Calculated properties

a mean-field microkinetic model on rev-vdW-DF2 (worse than guessing on published processes) gives thermal ALD cycle WO2Cl2/purge/O2/purge/NH3/purge for W growth on W(110) (doses: 10 Pa for 2 s then 100 Pa for 10 s then 100 Pa for 10 s, with 5 s purges) (remark: this model missed its lab check; saturation is unsure, as dense layers rebuild the surface; no growth of W, with solid W17O47 favoured; that may be false, as this functional puts deposition too far uphill) a net W atom uptake per ALD cycle at 100 °C of 0.00 atoms/nm², a net W atom uptake per ALD cycle at 200 °C of 0.00 atoms/nm², a net W atom uptake per ALD cycle at 300 °C of 0.00 atoms/nm² and a net W atom uptake per ALD cycle at 400 °C of 0.00 atoms/nm².